Simulation summary

Calculations on the recoil ejection of OH from the surface of hydroxylated monoclinic HfO2(-111), with 2.3 terminal OH and 2.3 bridging OH per nm² (kick along the outward normal to the group OH as a whole, which has 1 O-Hf bond to the surface and whose O lies 0.57 Å below the highest atom, 1.31 nm² cell at 0 K, one trajectory after a recoil of 6.542 eV) with r²SCAN molecular dynamics yield an outward normal displacement Δz of OH at 6.45 fs of 0.54 Å, an outward normal displacement Δz of OH at 13.8 fs of 1.06 Å, an outward normal displacement Δz of OH at 22.34 fs of 1.58 Å, an outward normal displacement Δz of OH at 31.34 fs of 2.06 Å, an outward normal displacement Δz of OH at 41.84 fs of 2.54 Å and an outward normal displacement Δz of OH at 53.84 fs of 3.04 Å.

With r²SCAN on r²SCAN+rVV10 geometries, we obtain for an Al atom (in C2H6Al; bonded to 2 C, and to O of the surface) of reacted AlMe3 (split into C2H6Al (on O) and CH3 (on Si)) on amorphous SiO2 with a surface Si-CH3 density of 4.1 nm⁻² (surface concentration Γ = 0.69 nm⁻²) (remark: one small patch, and a learned potential made the glass; other products may be lower) a Q_Bader of Al (ground state) of 2.31 e, an atoms-in-molecules (AIM) charge on Al with the core vacancy present and its charge counted of 2.44 e and a number of electrons gained by the adsorbate on core-hole formation from Bader analysis, which overestimates the charge transfer of 0.23.

With CCSD(T)//ωB97X-D3(BJ), we obtain for the polar dissociation of an isolated MoO(OH) molecule to MoO⁺ and OH⁻ by electron impact (remark: not checked against measurements; some of this molecule's thresholds have a large triples correction; a ground state's spin is unsure) a thermochemical reaction threshold ΔE(0 K) of 10.66 eV.

With r²SCAN+rVV10, we obtain for w-GaN with Be at 6.25% of the metal sites and charge-balancing vacancies at 2.08% of the N sites (σ = 0, single SQS configuration, Ga45Be3N47) (remark: not checked against measurements) a kt² of 1.7 %.

With r2SCAN meta-GGA, we obtain for interstitial H at the coincidence interface of C54 TiSi2(001) with bcc Ta(110) (one solute per 1.18 nm² of interface, 6:15 commensurate surface cells, twist angle 10.7°, in-plane strains of 1.6% and 0.2% in Ta, axes chosen so that a < b < c) (remark: not checked against measurements; an idealized interface, with no sites tried inside the Ta; the conductor would break within itself first) a free surface segregation energy, bulk TiSi2 interstitial site → TiSi2 fracture surface (negative when surface-bound) of -0.80 eV.

With ωB97M-V/C-PCM//B3LYP-D4, we obtain for the aqueous oxidation of the Si-Si bond of SiH3-SiH3 (a cluster model of silicon) by H2O2 with F⁻ (3 further explicit waters, etchant at 1 mol/L, its parts already together, an alternative to the lowest path found, multistep oxidation) (remark: this method missed its lab check) an overall free-energy barrier ΔG‡ (25 °C, largest climb from the reactants or any earlier minimum) of 97.2 kJ mol⁻¹.

Calculations on an O atom (bonded to 1 Ga and 3 Zn; to 1 In, 1 Ga and 2 Zn without the defect; 2.13 Å from the defect) at interstitial H (charge -1; as a hydroxyl; nearest metals Zn at 2.3 Å, Zn at 2.5 Å, In at 2.6 Å, In at 2.6 Å and Ga at 3.0 Å) in amorphous InGaZnO4 (cooled at 3 K/ps) with HSE06 on r²SCAN geometries (remark: such values missed their lab check; a learned potential made the glass; it may ionize in a larger cell; metals trap two of the electrons, and in HSE06 such forms are almost never as stable as charge +1) yield a nuclear quadrupole coupling constant C_Q of ¹⁷O of 1.61 MHz.

Calculations on B-doped layered hexagonal Al0.75Sc0.25N (8.33% of cation sites, layers held flat) (wz (0001) in-plane lattice, ε_∥ = -3%, 1 SQS, Al32Sc12B4N48) with r²SCAN+rVV10 yield a V/N_cation of 20.02 Å³, a ratio of lattice constants c/a of 1.538 and an average in-plane stress (positive = tensile, negative = compressive) of -32.3 GPa.

With transition-state theory on HSE06-D3(BJ)//r²SCAN+rVV10, we obtain for SiH3Cl adsorbed on bare Ge(100), with buckled dimers (p(2×2)) (1.28 nm² cell) (remark: not checked against measurements) an Arrhenius activation energy of molecular desorption at 250 °C of 0.46 eV, a log10(k_des/s⁻¹) for molecular desorption at 150 °C of 9.6, a log10(k_des/s⁻¹) for molecular desorption at 250 °C of 10.6, a log10(k_des/s⁻¹) for molecular desorption at 350 °C of 11.3 and a log10(k_des/s⁻¹) for molecular desorption at 450 °C of 11.8.

With PBEsol on rescaled r²SCAN geometries, we obtain for a substrate-free layer, 0.71 nm thick, parallel to the (110) plane of CuAl2 in I4/mcm, No. 140 (7-atomic-layer slab, both surfaces Al-terminated, unrelaxed spacing of 0.77 Å to the subsurface Cu layer, T = 300 K, transport along [001]) (remark: not checked against measurements) a Sharvin conductance per unit width of 9.11 G₀/nm, a Sharvin conductance per unit cross section G_Sh/A of 0.996 ×10¹⁵ S/m², a per-area ballistic conductance ratio (G/A)/(G/A)_bulk of 0.871 and a conductivity relative to bulk at the same constant relaxation time of 0.720.

Calculations on the gas-phase ion-pair formation e⁻ + GeF4(PMe3) → GeF3(PMe3)⁺ (as loosely held pieces) + F⁻ + e⁻ with PBE0-D3(BJ)//ωB97X-D3(BJ) (remark: not checked against measurements) yield a thermochemical reaction threshold ΔE(0 K) of 7.16 eV.

With CCSD(T)//ωB97X-D3(BJ), we obtain for gaseous Cd(OH) (name: hydroxocadmium) (remark: not checked against measurements) a vertical IP of 8.38 eV, an adiabatic ionization potential of 8.34 eV, an EA_v of 1.69 eV, an adiabatic electron affinity of 1.81 eV and a VDE of the anion of 1.97 eV.